First-principles data

When Cs3RbCa2H8 [Amm2, No. 38] is calculated with r²SCAN, the formation energy is -0.44 eV/atom.
When La3YNi4O10 [Pm, No. 6] is calculated with HSE06, the shear modulus (Hill average) is 60.10 GPa, the Young's modulus (Hill average) is 158.1 GPa, the energy of mixing from La2Ni2O5 and Y2Ni2O5 in the P42/m structure is 7.325 meV/atom, the Poisson's ratio (Hill average) is 0.316, the longitudinal speed of sound in a polycrystal is 5.834 km/s and the transverse speed of sound in a polycrystal is 3.028 km/s.
We ran r²SCAN on Sc on the Mo site (ScMo) in majindeite (Mg2Mo3O8) (substituted fraction x = 1/6) (remark: doubtful: it includes the strain energy of another functional's geometry) and found that its substitution energy is -3.18 eV.
When a (100) slab of CaCuAl [I4/mmm, No. 139] (8.6-Å-thick slab) is calculated with HSE06 (remark: doubtful), the density of states within about 0.2 eV of the Fermi level is 0.325 states/eV per atom.
When Ge on the Sn site (GeSn) in Mg3RuPd2Sn3 [P-62m, No. 189] (substituted fraction x = 1/9) is calculated with optB88-vdW, the density of states within about 0.4 eV of the Fermi level is 0.429 states/eV per atom.
We ran r²SCAN on neutral antisite Ir on the Sc sublattice (IrSc) (14-fold site) in Sc3Ir2Zn [P4/mmm, No. 123] (periodic cell with 24 atoms) and found that its mean outward shift of the defect site's first shell of neighbours is -0.025 Å and its largest shift of a host atom is 0.100 Å.
When the neutral Au self-interstitial (Au_i) in NiAu7 [Fm-3m, No. 225] (32-atom supercell, Ni-rich conditions) is calculated with r²SCAN, the formation energy is 1.95 eV.
We ran MACE-MPA-0 (machine-learned potential) on Pt on the Ni site (PtNi) in Y2NiGe3 [P6/mmm, No. 191] (substituted fraction x = 1/4) and found that its substitution energy is -0.69 eV.
We ran r²SCAN on a (110) surface slab of Pt8Pd (~12 Å slab cut parallel to {100} of the cubic parent structure, with Ir occupying the outermost Pt sites) and found that its work function is 5.83 eV.
We ran PET-OMat-S (machine-learned potential) on YRuZn2 [I4/mmm, No. 139] and found that its shear modulus (Hill average) is 32.06 GPa, its Young's modulus (Hill average) is 87.27 GPa, its elastic constant C11 is 141.1 GPa, its elastic constant C12 is 108.3 GPa, its elastic constant C13 is 78.83 GPa and its elastic constant C33 is 133.7 GPa.
We ran r²SCAN on W on the Nb site (WNb) in ZrNbRuC [P-6m2, No. 187] (substituted fraction x = 1/8) and found that its density of states within about 0.4 eV of the Fermi level is 0.600 states/eV per atom.
We ran r²SCAN on Sc4AgZn [P4/mmm] and found that its density of states within about 0.4 eV of the Fermi level is 1.261 states/eV per atom.